Simulation summary

Compound & Space group & Functional & Remark & Energy relative to the composition-weighted average of WN and TaN in their P63mc forms [meV/atom] \\
\hline
W5Ta3N8 & No. 12 & DFT (PBEsol) & doubtful & -19.61 \\
WTa7N8 & No. 164 & optB88-vdW & doubtful: it includes the strain energy of another functional's geometry & -8.904 \\